We ran vdW-DF on HfTi2PdNi3P4 [Pm, No. 6] (lattice fixed to that of HfTi2PdNi3As4) and found that its density of states within about 0.4 eV of the Fermi level is 0.431 states/eV per atom.
We ran rev-vdW-DF2 on NbW3S4Se4 [P-6m2, No. 187] (under biaxial strain of -3% in the (0001) plane) and found that its density of states within about 0.4 eV of the Fermi level is 0.285 states/eV per atom, its energy relative to the unstrained cell is 27.67 meV/atom and its mean in-plane stress, positive in tension is -7.258 GPa.
We ran r²SCAN on NiSb4Te7 [P-3m1, No. 164] (remark: doubtful: the average over energy may be far from the value at the Fermi level itself, and can even change the other way) and found that its density of states within about 0.4 eV of the Fermi level is 0.441 states/eV per atom.
When NiTi [P-3] is calculated with MS-PBEl, the density of states within about 0.4 eV of the Fermi level is 1.088 states/eV per atom.
When Ta2WTiSe8 [P-6m2, No. 187] is calculated with LDA, the density of states within about 0.4 eV of the Fermi level is 0.474 states/eV per atom.
We ran r²SCAN+SOC on NbHfPt2Se8 [C2/m, No. 12] and found that its density of states within about 0.4 eV of the Fermi level is 0.273 states/eV per atom.
When Co3Pt4Cu5 [P3m1] is calculated with r²SCAN, the density of states within about 0.4 eV of the Fermi level is 0.648 states/eV per atom, the spin polarisation near the Fermi level is -30.33 % and the largest spin moment on one atom is 2.099 μB.
We ran r²SCAN on Al3B4N6As [R3m] (+1.6% biaxial strain in the (0001) plane) and found that its density of states within about 0.4 eV of the Fermi level is 0.046 states/eV per atom, its energy relative to the unstrained cell is 7.263 meV/atom and its mean in-plane stress, positive in tension is 8.022 GPa.
We ran r²SCAN on D024 TiPt3 [P63/mmc] (-2% biaxial strain in the (0001) plane) (remark: doubtful: the average over energy may be far from the value at the Fermi level itself, and can even change the other way) and found that its density of states within about 0.4 eV of the Fermi level is 0.509 states/eV per atom.
When Zr3Mo13 [Amm2, No. 38] (lattice fixed to that of V3Mo13) is calculated with PBEsol, the density of states within about 0.4 eV of the Fermi level is 0.607 states/eV per atom.
When Ti5Mo3C2N2 [C2] is calculated with PBEsol, the density of states within about 0.4 eV of the Fermi level is 0.648 states/eV per atom.
When IrPtRh4Ni2Al8 [Imm2, No. 44] (uniaxially strained by -4.5% along [001], zero transverse strain) is calculated with BEEF-vdW, the density of states within about 0.4 eV of the Fermi level is 0.460 states/eV per atom.
When Ti5CrMn6 [Immm, No. 71] (under 7.5 GPa pressure) is calculated with vdW-DF-C09, the density of states within about 0.4 eV of the Fermi level is 0.887 states/eV per atom.
When Pd10InHgSe2 [I4/mmm, No. 139] (under biaxial strain of -1% in the (001) plane) is calculated with r²SCAN, the density of states within about 0.4 eV of the Fermi level is 0.336 states/eV per atom.
We ran PBEsol on IrIn2BiO8 [Cmmm] and found that its density of states within about 0.4 eV of the Fermi level is 0.284 states/eV per atom, its spin polarisation near the Fermi level is 11.39 % and its largest spin moment on one atom is 0.795 μB.
We ran PBEsol on Ta3Nb3W4Mo4 [Amm2, No. 38] (ordered, space group Amm2, 67% unlike pairs) and found that its density of states within about 0.4 eV of the Fermi level is 0.621 states/eV per atom, its shear modulus (Hill average) is 100.7 GPa, its Young's modulus (Hill average) is 266.6 GPa, its energy relative to the Cmmm order is 0.299 meV/atom, its Poisson's ratio (Hill average) is 0.324 and its longitudinal speed of sound in a polycrystal is 5.233 km/s.
When RuIr3O8 [Immm, No. 71] (-3% biaxial strain parallel to (100), zero out-of-plane strain) is calculated with r²SCAN, the density of states within about 0.4 eV of the Fermi level is 0.423 states/eV per atom, the energy relative to the unstrained cell is 40.54 meV/atom and the mean in-plane stress, positive in tension is -21.24 GPa.
We ran r²SCAN+rVV10 on CoAuAgIn [I-4m2, No. 119] (under 3 GPa pressure) (remark: doubtful) and found that its density of states within about 0.4 eV of the Fermi level is 0.375 states/eV per atom and its largest spin moment on one atom is 1.891 μB.
When TaSn3Te8 [P-3m1, No. 164] is calculated with rev-vdW-DF2, the density of states within about 0.4 eV of the Fermi level is 0.629 states/eV per atom.
We ran MGGAC on Sr9Cd4Bi9 [Pbam, No. 55] (under biaxial strain of -1% in the (010) plane) and found that its density of states within about 0.4 eV of the Fermi level is 0.269 states/eV per atom.
When Ti4Ni4GeSi3 [Pm, No. 6] (uniaxially strained by +1% along [100], zero transverse strain) is calculated with PBEsol, the density of states within about 0.4 eV of the Fermi level is 0.541 states/eV per atom, the energy relative to the unstrained cell is 1.105 meV/atom and the uniaxial stress, positive in tension is 2.849 GPa.
We ran optB86b-vdW on Ni6PtGe4 [P3m1] and found that its density of states within about 0.4 eV of the Fermi level is 0.581 states/eV per atom.
When Hf6PdSn [P3, No. 143] (lattice fixed to that of Ti6PdSn) is calculated with HSE06, the density of states within about 0.4 eV of the Fermi level is 0.556 states/eV per atom.
When MnCo2Ni9 [P4/mmm, No. 123] is calculated with PBEsol, the density of states within about 0.4 eV of the Fermi level is 1.244 states/eV per atom, the spin polarisation near the Fermi level is -55.66 %, the shear modulus (Hill average) is 108.9 GPa, the Young's modulus (Hill average) is 280.7 GPa, the elastic constant C11 is 309.7 GPa and the elastic constant C12 is 176.6 GPa.